amorphous In-Ga oxide (In:Ga = 1:5), O atom (neighbours Ga at 1.95 Å (which has 5 O), Ga at 2.01 Å (6 O), In at 2.07 Å (5 O), Ga at 2.26 Å (4 O); 2.57 Å from the defect) at interstitial H (charge -1; as H on metal; nearest metals Ga at 1.6 Å, In at 2.1 Å, Ga at 3.0 Å, Ga at 3.0 Å and Ga at 3.3 Å)
functional: LAK on r2SCAN geometries
remark: such values missed their lab check; a learned potential made the glass; usually not the lowest form at this charge
¹⁷O quadrupolar coupling constant C_Q: 3.82 MHz
quadrupolar asymmetry: 0.80

InSb (110) surface, otherwise clean, reaction AsH2C(CH3)3(g) + CH3* → AsHC(CH3)3* + CH4(g) (exchange with a surface group; the molecule's H atom bonds to the surface group's C atom, and the rest of the molecule stays on the surface) at a surface In atom, H on an adjacent Sb, 1.80 nm² surface cell
functional: rev-vdW-DF2//r2SCAN+rVV10
remark: not checked against measurements
Ea (relative to the adsorbed state): 1.06 eV
TS energy vs. separated reactants: 0.31 eV
backward barrier from the adsorbed products: 1.48 eV

MoC in P-6m2, Mn migration by the interstitial mechanism
functional: RPBE on r2SCAN geometries
remark: not checked against measurements
migration energy in the (001) plane: 1.41 eV
upper limit on the migration energy for diffusion in all three dimensions: 3.21 eV
transition-state solution energy of Mn, highest saddle, vs. elemental bulk Mn: 7.13 eV

hydroxylated α-Al2O3(0001), with 15.3 bridging OH per nm², C atom (in C6H6N; bonded to H and 2 C; one of 5 alike) of the adsorbed product of the step OH* + aniline → NHPh* + H2O, coverage 0.73 per nm²
functional: r2SCAN ΔSCF on r2SCAN+rVV10 geometries
remark: not checked against measurements; the product may have lower forms
core-level C 1s binding-energy shift (relative to C bonded to H and 2 C in gaseous aniline, C-C 1.39 to 1.40 Å): -1.51 eV
initial-state part of the C 1s shift (relative to C bonded to H and 2 C in gaseous aniline, C-C 1.39 to 1.40 Å): -0.53 eV
final-state (screening) part of the C 1s shift (relative to C bonded to H and 2 C in gaseous aniline, C-C 1.39 to 1.40 Å): -0.98 eV

w-aluminum nitride, interstitial H atom next to substitutional Ge on the Al site (H_i–Ge_Al), charge -1, spin 1/2, about Cs symmetry, nucleus: Al with 4 N at 1.84 to 1.91 Å, 3.3 Å from the atom with the most spin, mean of 2 alike
functional: PBEsol on HSE06 geometries
remark: this charge is never the stable one
²⁷Al nuclear quadrupole coupling constant (NQCC): -4.69 MHz
spin-up minus spin-down electron count in the atom's Voronoi cell: 0.005 electrons

an N vacancy near the interface of Si3N4 on GaN(1-100), 1.6 Å into the GaN from interface 2, at a site bonded to 4 Ga
functional: hybrid DFT (HSE06)
remark: one site in one model; this method missed its lab check
(+1/0) charge transition level above the VBM of GaN: 2.90 eV
conduction band minimum of GaN minus the (+1/0) charge transition level: 0.31 eV
(+1/0) charge transition level above the a-Si3N4 VBM: 1.89 eV
Ec − E(+1/0), amorphous Si3N4: 2.55 eV
(0/-1) charge transition level above the VBM of GaN: 2.93 eV
conduction band minimum of GaN minus the (0/-1) charge transition level: 0.28 eV

amorphous In-Ga-Zn-O (In:Ga:Zn = 2:1:3), O atom (neighbours Zn at 2.02 Å (which has 5 O), In at 2.10 Å (5 O), In at 2.23 Å (6 O)), defect-free, melt-quenched sample 4, broadened by 1 eV, energy scale aligned to the experimental peak of ZnO
functional: r2SCAN with a full core hole
remark: such values missed their lab check; a learned potential made the glass
E_onset (O K-edge, σ = 0.25 Mb): 531.09 eV
spectral centroid Ec of the oxygen K-edge absorption in the range 528 to 548 eV: 538.04 eV
location of the 1st of 3 maxima in the O K-edge absorption cross-section: 532.5 eV
E_peak (O K-edge XAS, 2nd of 3 peaks): 536.6 eV
O K-edge XAS peak energy E_peak (3rd of 3): 538.9 eV

amorphous TiSi2O6 network, one Kr atom, at one cell's bottleneck, in a ring of 1 Ti, 7 Si and 8 O atoms, centred 1.77 Å from the nearest atom of the undisturbed glass, closest contact Kr to O 2.76 Å
functional: r2SCAN+rVV10
remark: a learned potential made the glass
hop length d over the migration barrier: 6.1 Å
maximum net host-atom displacement Δr_max for the jump: 0.8 Å
barrier height of that single hop above the higher of its two minima, at coarser numerical settings: 1.69 eV
hopping barrier for that one jump from its deeper minimum, using coarser settings: 1.98 eV

InGaZnO4 in a low-density amorphous state at 5.24 g/cm³, O atom (neighbours Ga at 1.86 Å (which has 3 O), In at 2.12 Å (5 O), In at 2.19 Å (5 O); 3.13 Å from the defect) at an O vacancy (charge 0; the missing O was bonded to 1 In, 1 Ga and 2 Zn; nearest metals Ga at 1.5 Å, In at 1.9 Å, Zn at 2.4 Å, Zn at 2.5 Å and Zn at 3.6 Å), broadened by 1 eV, energy scale aligned to the experimental peak of ZnO
functional: LAK with a full core hole on r2SCAN geometries
remark: such values missed their lab check; a learned potential made the glass
E_onset (O K-edge, σ = 0.25 Mb): 531.06 eV
spectral centroid Ec of the oxygen K-edge absorption in the range 528 to 548 eV: 538.12 eV
location of the 1st of 3 maxima in the O K-edge absorption cross-section: 533.8 eV
E_peak (O K-edge XAS, 2nd of 3 peaks): 535.9 eV
O K-edge XAS peak energy E_peak (3rd of 3): 541.1 eV

polar Pca2₁ phase of ZrO2 with 6.25 cat.% Ce, on a (111) polar-phase template at +1% epitaxial strain, in its own energetically favored orientation, one Zr30Ce2O64 quasirandom configuration
functional: DFT-PBEsol
remark: not checked against measurements
energy difference from the polar Pca2_1 film, E − E_film(Pca2_1): 0.0 meV per formula unit

SiHCl3 adsorbed on Co/Si-terminated CoSi(100) precovered with 3.2 Me-amd per nm², 1.56 nm² cell, Me-amd: N,N'-dimethylacetamidinate
functional: optB88-vdW//rev-vdW-DF2
remark: the same calculation in rev-vdW-DF2 missed its lab check on clean surfaces; the layer has a lower arrangement that the search missed
adsorption energy (negative values indicate binding): -0.73 eV

monoclinic HfO2 in P21/c, W on Hf's site next to a vacancy of Hf, net spin 2 μB at charge +2 and 1 μB at charge +1
functional: HISS
remark: the same atoms are lower as another defect; the pair isn't bound at some charges; such barriers missed their lab check, and real ones can be far lower
Eb (Marcus), electron capture, q = +2: 1.76 eV